Computed values

| formula | symmetry | system | functional | remark | result | observed |
|---|---|---|---|---|---|---|
| Mg30NiFeO32 | P4/mmm, No. 123 | - | r²SCAN+U shifted to the HSE06 gap | - | direct absorption onset at α = 10 μm⁻¹ 6.30 eV | - |
| Pr(SO4)(OH) | P21/c, No. 14 | calculated at 300 K | r2SCAN | - | percent of heat-carrying phonon scattering due to four-phonon processes 8; coherence contribution to lattice thermal conductivity in percent 13 | - |
| Nb2P4O15 | P21, No. 4 | S_O, 2a site (0.16, 0.21, 0.32), most favorable growth conditions for the defect | r²SCAN with HSE06 band edges | further charges may be stable | formation energy for EF in the middle of the band gap 0.25 eV | - |
| NaGeVSe3 | P21/m, No. 11 | - | r²SCAN + spin-orbit coupling | - | μ_orb of V (spins ∥ [0.09 0 1]) -0.016 μ_B | - |
| YbHg2 | P6/mmm | - | r2SCAN | - | principal EFG component Vzz at the Hg site 38.9 ×10²¹ V/m²; quadrupole asymmetry parameter for mercury 0.00; abs(CQ) for Hg 364 MHz; position of the highest-frequency peak in the mercury NQR spectrum 182 MHz | - |
| CuAl3As2Se2 | P-4m2 | - | r2SCAN | signs depend on the cell's orientation | linear electrooptic coefficient r51 (electronic only) -0.63 pm/V; linear electrooptic coefficient r13 (electronic only) -0.65 pm/V | - |
| AlV3O9 | C2/c | interstitial H | r²SCAN with HSE06 band edges | - | no. of unpaired electrons for defect charge -1 2 | - |
| V2Pd3 | I4/mmm, No. 139 | - | r²SCAN + spin-orbit coupling | - | magnetic anisotropy energy density 0.057 MJ/m³; MCA energy 0.013 meV per magnetic atom | - |
| CsAuTe | Pmma | - | r²SCAN+rVV10 | - | principal EFG component Vzz at the Au site -44.7 ×10²¹ V/m²; quadrupole asymmetry parameter for gold 0.31 | - |
| CrNi9Si2 | P4/mmm, No. 123 | - | r²SCAN + spin-orbit coupling | - | orbital magnetic moment of chromium with spins along c -0.006 μ_B; Cr orbital magnetic moment (spin quantization axis along a) 0.001 μ_B | - |
| Zn2VN3 | Cmc21, No. 36 | vanadium on the Zn site | DD-RSH-CAM | further charges may be stable | trap level Et − Ev (+3/+2) 0.54 eV; trap depth Ec − Et (+3/+2) 2.22 eV; trap depth Ec − Et (+1/0) 0.56 eV | - |
| Rb2WO4 | C2/m, No. 12 | Ta_W, in the growth regime where the defect forms most readily | r²SCAN with HSE06 band edges | further charges may be stable | defect formation energy ΔHD,q (q = 0, EF = EV) 1.44 eV; defect formation energy ΔHD,q (q = -1, EF = EV) 3.94 eV | - |
| MoFeNi14 | P4/mmm | - | r²SCAN + spin-orbit coupling | - | orbital magnetic moment of molybdenum with spins along c 0.002 μ_B; orbital magnetic moment of iron with spins along c 0.054 μ_B; Fe orbital magnetic moment (spin quantization axis along a) 0.052 μ_B | - |
| CaAl4Si2O10(OH)2 | Cc, No. 9 | p-type carriers | HSE06 + spin-orbit coupling | The holes are so heavy that they may hop rather than move in bands, which the calculation assumes | (S²σ/τ)_max at T = 300 K 5.9 ×10¹⁰ W/(m K² s); (S²σ/τ)_max at T = 600 K 6.2 ×10¹⁰ W/(m K² s); (S²σ/τ)_max at T = 900 K 6.4 ×10¹⁰ W/(m K² s) | - |
| Sr3Ru(CN)3 | P63/m, No. 176 | - | r2SCAN | - | Ru 4d electron count per atom (filled states) 7.4; occupied Ru 4d band centre relative to the VBM -2.25 eV; C 2p electron count per atom (filled states) 2.8; occupied C 2p band centre relative to the VBM -5.48 eV; N 2p electron count per atom (filled states) 4.0; occupied N 2p band centre relative to the VBM -4.99 eV | - |
| Ca4PtIn | C2/c, No. 15 | - | r2SCAN | - | principal EFG component Vzz at the Pt site -29.2 ×10²¹ V/m²; quadrupole asymmetry parameter for platinum 0.02 | - |
| ZrNiRhIr | Pmmm, No. 47 | 193Ir nuclear gamma resonance (NGR) spectrum | r2SCAN | - | quadrupole splitting ΔEQ of Ir -1.91 mm/s; principal EFG component Vzz at the Ir site -11.4 ×10²¹ V/m²; quadrupole asymmetry parameter for iridium 0.75 | - |
| Na2HgSe2 | I4/mmm, No. 139 | - | r²SCAN+rVV10 | - | abs(CQ) for Hg 677 MHz; position of the highest-frequency peak in the mercury NQR spectrum 338 MHz | - |
| Nb3Fe8Al | P3m1, No. 156 | - | r²SCAN + spin-orbit coupling | - | orbital magnetic moment of aluminum with spins along c -0.003 μ_B; Al orbital magnetic moment (spin quantization axis along a) -0.003 μ_B | - |
| Na2CuAuBr6 | P1 | 197Au Mössbauer spectrum | r²SCAN+rVV10 | - | quadrupole splitting ΔEQ of Au -0.32 mm/s; principal EFG component Vzz at the Au site -2.71 ×10²¹ V/m²; quadrupole asymmetry parameter for gold 0.81 | - |
| Hg2ReF6 | P-31m, No. 162 | - | r2SCAN | - | Curie–Weiss θ 27 K | - |
| CoIr2Ga4 | R-3m, No. 166 | - | r2SCAN | - | principal EFG component Vzz at the Ir site 2.07 ×10²¹ V/m²; quadrupole asymmetry parameter for iridium 0.00 | - |
| Ca3Ir2Si3 | Cmcm, No. 63 | - | r2SCAN | - | principal EFG component Vzz at the Ir site 16.3 ×10²¹ V/m²; quadrupole asymmetry parameter for iridium 0.04; abs(CQ) for Ir 322 MHz; position of the highest-frequency peak in the iridium NQR spectrum 161 MHz | - |
| stannite Cu2HgSiTe4 | - | Cu_Si | HSE06 | further charges may be stable | zero-phonon line for hole capture in charge state -2 0.48 eV; lattice relaxation energy for hole capture by the -2 charge state 0.05 eV; Eem (radiative h⁺ capture, initial charge -2) 0.43 eV; photoluminescence linewidth at 300 K for recombination of a valence-band hole with the defect in charge state -2 0.12 eV | - |
| Ba2HgZnO2Se2 | P3m1, No. 156 | - | r2SCAN | - | principal EFG component Vzz at the Hg site -18.1 ×10²¹ V/m²; quadrupole asymmetry parameter for mercury 0.00; abs(CQ) for Hg 169 MHz; position of the highest-frequency peak in the mercury NQR spectrum 84.5 MHz | - |
| Y2ZrNi2 | Immm, No. 71 | - | r2SCAN | - | net magnetic moment μ 0.0 Bohr magnetons per atom | - |
| Ba2MgGe2O7 | P-421m, No. 113 | Al_Ge | r²SCAN with HSE06 band edges | - | trap level Et − Ev (+1/0) 0.82 eV | - |
| Rb2CaHgBr6 | P21/c | - | r²SCAN+rVV10 | - | principal EFG component Vzz at the Hg site 2.64 ×10²¹ V/m²; quadrupole asymmetry parameter for mercury 0.55; abs(CQ) for Hg 24.7 MHz; position of the highest-frequency peak in the mercury NQR spectrum 13.0 MHz | - |
| MgCu2 | Fd-3m | - | BEEF-vdW | - | incompressibility 83 GPa | bulk modulus 87.99 GPa (298 K, adiabatic) |
| MnGa4O8 | C2/m, No. 12 | - | r²SCAN+U | - | Curie temperature 19 K; Aex 0.09 pJ/m | - |
| stannite Cu2ZnGeSe4 | - | N_Se | HSE06 | further charges may be stable | trap level Et − Ev (0/−1) 0.19 eV; trap depth Ec − Et (0/−1) 0.73 eV | - |
| pyrite-type CoSe2 | - | - | r2SCAN | - | lowest plasmon energy ħω_pl 21.59 eV | - |